Computed values

Compound & Symmetry & System & Functional & Remark & Result \\
\hline
ordered Hf$_{0.5}$Zr$_{0.5}$O$_2$ & #7 & oxygen–zirconium divacancy, polar orthorhombic phase, Hf and Zr in alternate (001) planes, charge -1, spin 1/2, on the O site with 1 Hf and 2 Zr at a mean 2.11 Å, about C1 symmetry, nucleus: Zr with 7 O at 2.07 to 2.27 Å, 3.79 Å from the atom with the most spin & hybrid DFT (HSE06) & this charge is never the stable one & ⁹¹Zr nuclear quadrupole coupling constant (NQCC) 16.3 MHz; asymmetry parameter of the electric-field-gradient (EFG) tensor 0.79; local spin population from Voronoi analysis 0.004 electrons; d-orbital spin population in the atom's PAW sphere 0.002 electrons \\
monoclinic ZrO$_2$ & #14 & carbon interstitial, charge +1, spin 1/2, about C1 symmetry, nucleus: Zr with 7 O at 2.08 to 2.24 Å and 1 C at 2.39 Å, 2.39 Å from the atom with the most spin & hybrid DFT (HSE06) & this charge is never the stable one & ⁹¹Zr nuclear quadrupole coupling constant (NQCC) 33.3 MHz; asymmetry parameter of the electric-field-gradient (EFG) tensor 0.54; local spin population from Voronoi analysis 0.110 electrons; s-projected spin magnetization within the atom's PAW sphere 0.005 electrons; p-projected spin magnetization within the atom's PAW sphere 0.001 electrons; d-orbital spin population in the atom's PAW sphere 0.077 electrons \\